Simulation summary

Ti(OiPr)4 adsorbed on Ge(100)-(2×1), with one OH and one H on each dimer, and every OH on the same side of the row, molecularly adsorbed at 0.39 per nm² by r2SCAN+rVV10 (remark: at best metastable, as a reacted form is lower in r2SCAN+rVV10) -> net Bader charge of the adsorbate -0.01 e, vacuum level shift upon adsorption -0.14 eV
amorphous In-Ga-Zn-O (In:Ga:Zn = 1:3:2), O atom (bonded to 2 Ga and 2 Zn; 3.56 Å from the defect) at interstitial H (charge -1; as a hydroxyl; nearest metals Zn at 2.7 Å, Ga at 2.7 Å, Ga at 2.9 Å, In at 2.9 Å and Ga at 3.2 Å) by DFT-r2SCAN (remark: such values missed their lab check; a learned potential made the glass; metals trap two of the electrons, and in HSE06 such forms are almost never as stable as charge +1) -> C_Q(¹⁷O) -2.85 MHz, asymmetry parameter η of the electric field gradient tensor 0.77
PZT 50/50 (R3m, #160), Se substitutional on O, Wyckoff 9b, coordination shell 1 × Ti and 1 × Zr, mean distance 2.05 Å by r2SCAN with HSE06 band edges (remark: a lower state may be missing; an unsure finite-size correction; the host's gap is unsure) -> E(6+/0) - E_VBM 1.28 eV, E_CBM - E(6+/0) 2.59 eV
wurtzite-phase CdS (P6_3mc) with an In concentration of 2.8×10²⁰ cm⁻³ (1.39% of the Cd sites), neutral dopant repeated periodically, cell clamped at the dopant-free r2SCAN+rVV10 lattice, SO coupling ignored by LAK on r2SCAN geometries (remark: the same calculation in HSE06 missed its lab check) -> Fermi level position above the VBM 2.577 eV, increase in the optical gap ΔEg,opt 0.664 eV, optical (conductivity) effective mass of electrons 0.325 m0, unscreened Drude plasma energy 1.08 eV
protolytic cleavage of a ligand from Ti(CH3)Cl3 by (CH3)2NNH2 yielding Ti(CH3N(CH3)NH)Cl3 and CH4 in the gas phase by CCSD(T)//ωB97X-D3(BJ) (remark: the same calculation in ωB97M-V missed its lab check on transition metals' reaction enthalpies) -> heat of reaction ΔH at 298 K -174.6 kJ/mol
aluminum nitride, complex formed by a Mg substitutional on Al and a Mg substitutional on Al, ground-state configuration in each charge state by DFT-HSE06 (remark: not checked against measurements) -> ΔEf (q = +1, EF = E_VBM) at a hydrostatic volume change ΔV/V0 = -1.5% 222 meV, ΔEf (q = +1, EF = E_VBM) at a hydrostatic volume change ΔV/V0 = +1.5% -222 meV, E_form(ε_biax = -2%) − E_form(ε_biax = 0), (001) plane, q = +1, EF = EV 297 meV, strain-induced shift in formation energy for the lowest-energy defect orientation, uniaxial stress along [100], -1% strain, q = +1, EF = E_VBM 15 meV, strain-induced shift in formation energy for the lowest-energy defect orientation, uniaxial stress along [100], +1% strain, q = +1, EF = E_VBM -106 meV
reaction hfac* → CF3C(O)CC(CF3)O* + H* on Al/Cu-terminated η2-CuAl(001) (axes b < c < a), hfac: hexafluoroacetylacetonate by harmonic transition-state theory on rev-vdW-DF2 (remark: this method missed its lab check on barriers; a much lower path may exist) -> log10 of the forward rate constant in s⁻¹ at 200 °C -3.5, log10 of the forward rate constant in s⁻¹ at 300 °C -0.4, log10 of the forward rate constant in s⁻¹ at 400 °C 1.7, log10 kb (s⁻¹ per site, unit coverages) at 300 °C 4.0
Os2Al3 (I4/mmm, #139), self-supporting film (orientation (101), thickness 3.09 nm), 51 atomic planes, both surfaces truncated at the Al plane 0.59 Å above the next Al plane, current in the [010] direction at 300 K, site-projected within atomic spheres by DFT-r2SCAN (remark: magnetic here, unlike the bulk, perhaps spuriously; functionals differ widely on its moments) -> layer-resolved ballistic conductance fraction (layer 19 from the top, Os plane) 4.7 %, layer-resolved ballistic conductance fraction (layer 20 from the top, Al plane) 0.4 %, layer-resolved ballistic conductance fraction (layer 21 from the top, Al plane) 0.2 %, layer-resolved ballistic conductance fraction (layer 22 from the top, Al plane) 0.4 %, layer-resolved ballistic conductance fraction (layer 23 from the top, Os plane) 4.9 %, layer-resolved ballistic conductance fraction (layer 24 from the top, Os plane) 4.8 %
adsorbate-free Cu(110) surface, ordered monolayer of the thiol C8H18S (R-SH → RS* + ½ H2, R = octyl), coverage 4.46 molecules nm⁻², 2 per surface cell by r2SCAN+rVV10 on rev-vdW-DF2 geometries (remark: not checked against measurements; without the metal adatoms that real thiolates bind; a thicker slab binds a little more weakly) -> ΔE_rxn per molecule (vs uncoated surface + gas, negative if favourable) -2.33 eV
trimolybdenum silicide (Pm-3n, #223), Os substitutional on Si by optB86b-vdW on r2SCAN geometries (remark: not checked against measurements) -> dissolution energy of Os with elemental bulk Os and Si as reference states 1.74 eV
gallium antimonide, Sb-on-Ga antisite defect, charge 0, atom: Sb with 4 Sb at 2.90 to 2.93 Å, part of the defect by r2SCAN ΔSCF (remark: such values missed their lab check, which had only other elements; one k-point can split like atoms by about 0.3 eV) -> initial-state component of the antimony 3d XPS chemical shift, referenced to the defect-free host 0.48 eV
SiH3CH3 adsorbed on the Ru/Si-terminated (110) facet of RuSi with CsCl-type structure at an Si precoverage of 14.4 per nm², surface cell area 0.97 nm² by RPBE//rev-vdW-DF2 (remark: the same calculation in rev-vdW-DF2 missed its lab check on clean surfaces; it may split as it lands; it binds differently on the clean surface) -> E_ads − E_ads(clean surface), positive if weaker 1.02 eV
reaction 7 Al(CH3CH(CH2)CH3)3(g) + Zr(N(CH3)2)4(g) → ZrAl3(s) + 4 Al(CH3CH(CH2)CH3)2(N(CH3)2)(g) + 13 CH3C(CH2)CH3(g) + 13/2 H2(g) by optB88-vdW//rev-vdW-DF2 (remark: this method missed its lab check, putting depositions too far uphill) -> reaction energy from total electronic energies 7.78 eV, Gibbs free energy change at 200 °C for gaseous reactants and products each at 1 bar -4.59 eV, Gibbs free energy change at 300 °C for gaseous reactants and products each at 1 bar -6.79 eV, Gibbs free energy change at 400 °C for gaseous reactants and products each at 1 bar -9.00 eV
breaking of the Ga-O bond in a cluster model of Ga2O3, GaCl2(H2O)-OGa(OH)2(H2O), on reaction with HF2⁻ in the aqueous phase, 3 additional explicit water molecules, 1 M etchant, pathway in which the metal first binds the incoming group by PBE0-D3(BJ)/SMD//B3LYP-D4 (remark: this method missed its lab check; the change with temperature is unreliable; another path, with a much lower barrier, may be taken instead; the metal has fewer neighbors than in many solids, so may react far more easily than its film; the metal may hold too few waters; ωB97M-V's barriers on metals are below measured ones; forms with a further bridge, which can be much lower, were left out) -> base-10 logarithm of the per-bond Eyring rate in s⁻¹ at 80 °C and an etchant concentration of 1 mol L⁻¹ 7.2
m-zirconia, Mn substitutional on Zr, charge -2, spin 5/2, about C1 symmetry, nucleus: O with 2 Zr at 1.97 to 2.08 Å and 1 Mn at 2.09 Å, 2.09 Å from the atom with the most spin by r2SCAN on HSE06 geometries (remark: in a test radical the isotropic part was over 25% off the all-electron value) -> isotropic hyperfine parameter a for ¹⁷O -9.05 MHz, ¹⁷O anisotropic hfi parameter (A∥ − a)/2 -1.24 MHz
reaction cyclo[C(CH3)N(CH3)SiN(CH3)]* → SiN(C(CH3)(NCH3))(CH3)* on NiSi(010) by non-spin-polarized r2SCAN+rVV10//rev-vdW-DF2 (remark: the same calculation in rev-vdW-DF2 missed its lab check; these minima needn't be the lowest) -> forward reaction barrier relative to the local minimum directly before the TS 0.202 eV, reverse barrier from the local minimum just after the transition state 0.072 eV
low-density amorphous structure of InGaZnO4 at 5.53 grams per cubic centimetre, O atom (neighbours Ga at 1.89 Å (which has 4 O), Ga at 1.92 Å (5 O), Ga at 2.05 Å (5 O), Ga at 2.07 Å (6 O)), melt-quench model no. 7, without defects, 1 eV smearing, energy calibration from the experimental ZnO peak position by r2SCAN with half a core hole (remark: such values missed their lab check; a learned potential made the glass) -> O K-edge absorption threshold (taken at a cross-section of 0.25 Mb) 533.55 eV, normalized first moment of the O K-edge XAS spectrum over 528–548 eV 539.54 eV, 1st peak energy in O K-XANES (of 3 peaks) 536.7 eV, O K-edge NEXAFS peak energy (2nd peak out of 3) 540.1 eV, O K-edge photoabsorption peak location (no. 3 of 3) 542.6 eV
an O vacancy holding two H in amorphous Ga-Zn oxide (Ga:Zn = 1:1), mean over sites by HSE06 + transition-state theory with r2SCAN prefactors (remark: a learned potential made the glass; not checked against measurements) -> common logarithm of the lowest-barrier rate per second for one of two metal-bound H moving to form a hydroxyl, the other H staying on metal, q = 0, 100 °C -5.8, common logarithm of the lowest-barrier rate per second for one of two metal-bound H moving to form a hydroxyl, the other H staying on metal, q = 0, 250 °C -0.5, common logarithm of the lowest-barrier rate per second for one of two metal-bound H moving to form a hydroxyl, the other H staying on metal, q = 0, 400 °C 2.6
alpha-quartz SiO2 (P3221), F on O's site next to Hf on Si's site, net spin 0 μB at charge +1 and 1 μB at charge 0, in a metastable form at charge +1 by r2SCAN + one-dimensional multiphonon theory with HSE06 coupling (remark: it has rearranged away from the named sites; one charge is never the lowest (negative U); the carrier changes its orbital on the way; one vibration describes it poorly; such values missed their lab check badly, and real capture can be far faster) -> direct non-radiative multiphonon capture cross-section for holes at 300 K, defect initially in charge state 0 5.5e-18 cm²
CH3O on Me-amd-precovered Ru(10-15) (2.4 Me-amd/nm²), 1.69 nm² cell, Me-amd: N,N'-dimethylacetamidinate by rev-vdW-DF2 (remark: this method missed its lab check on clean surfaces) -> formation energy w.r.t. CH4(g) + H2O(g) + H2(g) 0.52 eV
amorphous In-Ga-Zn-O (In:Ga:Zn = 3:1:1), In atom (bonded to 6 O; 3.47 Å from the defect) at interstitial H (charge -1; as a hydroxyl; nearest metals Zn at 2.5 Å, In at 2.6 Å, In at 2.6 Å, Ga at 2.6 Å and In at 2.9 Å) by HSE06 on r2SCAN geometries (remark: such values missed their lab check, which had only other elements; a learned potential made the glass; metals trap two of the electrons, and in HSE06 such forms are almost never as stable as charge +1; includes a lasting rearrangement of the glass) -> ¹¹⁵In NQCC (C_Q) 234 MHz
gaseous IrMe, name: methyliridium by G0W0@ωB97X-D3(BJ)//ωB97X-D3(BJ) (remark: not checked against measurements) -> IE of occupied level 7, numbered from the top with degenerate levels merged 12.1 eV, IE of occupied level 8, numbered from the top with degenerate levels merged 14.4 eV, IE of occupied level 9, numbered from the top with degenerate levels merged 22.1 eV
fluorinated (-111) surface of monoclinic ZrO2 with 18.0 F atoms per nm², reaction Zr* + 4 F* + 3 iPrOH(g) → Zr vacancy + ZrF(OiPr)3(g) + 3 HF(g) at a top Zr atom (originally bonded to 6 F; already out on the surface, 6.4 Å from its lattice site), for a reconstructed variant of the surface, lateral cell area 1.33 nm² by rev-vdW-DF2//r2SCAN+rVV10 (remark: r2SCAN+rVV10 missed its lab check on which materials etch; the surface has many rebuilt forms, and lower ones may exist; the surface is metastable, as it has a lower form) -> overall energy of reaction per atom etched 3.18 eV
amorphous In-Ga-Zn-O (In:Ga:Zn = 2:1:3), Ga atom (bonded to 3 O; to 4 O without the defect; 1.34 Å from the defect) at an O vacancy with one H 3.6 Å away (charge -1; as H on metal; the missing O was bonded to 1 In, 2 Ga and 1 Zn; the metals nearest to the vacant site are Ga at 1.3 Å, In at 1.7 Å, Zn at 2.7 Å, Ga at 3.1 Å and Zn at 3.3 Å) by DFT-r2SCAN (remark: not checked against measurements; a learned potential made the glass; metals trap two of the electrons, and in HSE06 such forms are almost never as stable as charge +1; without the cell's charged background, about 0.2 eV higher per unit of positive charge; with the core hole its sign may differ) -> Ga 1s BE shift (initial state only) vs. mean Ga BE of the defect-free film 0.26 eV, initial-state ΔBE(Ga 1s) vs. the same atom without the defect 0.11 eV
H-occupied O vacancy in amorphous In-Ga oxide with In:Ga = 1:1, site mean by r2SCAN + transition-state theory (remark: a learned potential made the glass; not checked against measurements; in r2SCAN it would probably ionise first at some sites; leaves out hops that are too fast for the theory, which lowers the mean) -> order of magnitude (log10) of the per-second rate of the lowest-barrier H hop among the metals at 400 °C, charge state +1 1.7
α-germanium selenide (Pnma, #62), interstitial Pt atom by r2SCAN+rVV10 (remark: this charge state isn't settled) -> distance between Pt and its nearest neighbor Ge in the +2 charge state 2.39 Å, distance between Pt and its nearest neighbor Se in the 0 charge state 2.39 Å
gaseous Co(iPr-amd)2, name: bis(N,N'-diisopropylacetamidinato)cobalt by r2SCAN-D4//ωB97X-D3(BJ) (remark: not checked against measurements; the double hybrid and the other functionals disagree; the ion is at best metastable) -> EA_ad 0.08 eV, first VDE of the corresponding monoanion 0.78 eV
monoclinic hafnium oxide, complex formed by a Nb substitutional on Hf and a Sr substitutional on Hf, charge 0, spin 1/2, about C1 symmetry, nucleus: Hf with 7 O at 1.97 to 2.41 Å, 2.09 Å from the atom with the most spin by DD-PBE0 on HSE06 geometries (remark: this charge is never the stable one; the isotropic part lacks core polarization) -> Hf-177 isotropic HFCC -23.3 MHz, dipolar ¹⁷⁷Hf hyperfine coupling constant T (A∥ = a_iso + 2T) -0.98 MHz
H/Si(111) at 1 ML on top Si sites with 5.2 H atoms per nm² swapped for F, one impact of a neutral 50 eV Ar atom, θ = 0°, impact point 0.1 Å from the uppermost Si atom, impact parameter 0.10 Å to an H at +1.5 Å and 0.10 Å to an Si at 0 Å relative to the top, Ts = 0 K, depth positive below the highest host atom, negative above by r2SCAN molecular dynamics (remark: one trajectory, not a mean) -> kinetic energy of the target slab 0.8 fs into the simulation 0.00 eV, kinetic energy of the target slab 5 fs into the simulation 0.00 eV, kinetic energy of the target slab 9.2 fs into the simulation 0.05 eV, kinetic energy of the target slab 13.4 fs into the simulation 0.44 eV, kinetic energy of the target slab 16.7 fs into the simulation 3.05 eV, kinetic energy of the target slab 18.2 fs into the simulation 9.33 eV
aqueous-phase scission of the indium–nitrogen bond in InF2(H2O)-NHIn(OH)2(H2O) (a molecular model for InN) by HCl, 3 additional explicit water molecules, 1 M preassociated etchant, incoming ligand binds to the metal first by r2SCAN-D4/SMD//B3LYP-D4 (remark: this method missed its lab check; the change with temperature is unreliable; the metal has fewer neighbors than in many solids, so may react far more easily than its film; the metal may hold too few waters; ωB97M-V's barriers on metals are below measured ones; forms with a further bridge, which can be much lower, were left out) -> log10 of the Eyring rate constant per bond (s⁻¹) at 80 °C and 1 M preassociated etchant 2.5
bimolecular gas-phase exchange Pt(CH3)Cl(CO)2 + Al(CH3)3 → Pt(CH3)2(CO)2 + Al(CH3)2Cl by CCSD(T)//ωB97X-D3(BJ) (remark: not checked against measurements) -> heat of reaction ΔH at 298 K -77.6 kJ/mol
Hf at the Cu/TaN coincidence phase boundary, (111) plane of Cu against the N-terminated (0001) plane of WC-type TaN, Cu replaced by a solute atom 0.5 Å from the interface, coverage one solute per 0.66 nm², 4 and 3 surface cells matched, relative rotation 30°, TaN strained -0.6% and -0.6% by DFT-r2SCAN (remark: not checked against measurements; an idealized interface, with no sites tried inside the TaN; may depend strongly on the coverage; the two sides sheared, so it depends on the coverage) -> solute segregation energy, referenced to a substitutional site in bulk Cu (negative values favour segregation) -3.06 eV